First-principles data

Q: What does HSE06 give for Si4CSn3 in Cm, No. 8?
A: The calculated band gap is 0.00 eV.

Task: estimate the PBEsol result for Ca2ScAl2Se6 in C2, No. 5.
Answer: E_form -1.36 eV per atom

Task: estimate the HSE06 result for CsCuCdSe2 in C2/m, No. 12.
Answer: calculated widest band gap in the vicinity of the Fermi level 2.761 eV and calculated energy of the lowest unoccupied state relative to the highest occupied state 2.761 eV

Q: What does PBEsol give for a (001)-oriented film of gadolinium phosphide (about 8 Å thick, with La for the outermost Gd)?
A: The average nearest-neighbor distance is 2.827 Å, the z_max − z_min of the atomic positions is 5.791 Å and the substituent–host NN distance in the slab is 2.828 Å.

Q: What does r2SCAN give for the (010) face of VWAsP in Pmn2_1, No. 31 (5.7 Å film)?
A: The average nearest-neighbor distance is 2.450 Å, the film thickness (nucleus to nucleus) is 4.879 Å and the shortest interatomic distance is 2.348 Å.

Task: estimate the rev-vdW-DF2 result for MnTe4 in P4/mcc (remark: not the ground state).
Answer: calculated band gap 0.00 eV

Task: estimate the PET-OMAD-S+D3(BJ) (machine-learned potential) result for TeS2 in C2 (remark: doubtful: this method may have relaxed the cell to another structure than the given one).
Answer: bulk modulus B0 38 GPa

Task: estimate the r2SCAN result for the (100) face of BaPd2SnSb in P4/nmm, No. 129 (9.3 Å film).
Answer: workfunction 3.82 eV